First-principles data

At the r2SCAN+rVV10 level, KNbWO$_{6}$ [Ima2] shows a net moment of 0.00 μB per atom.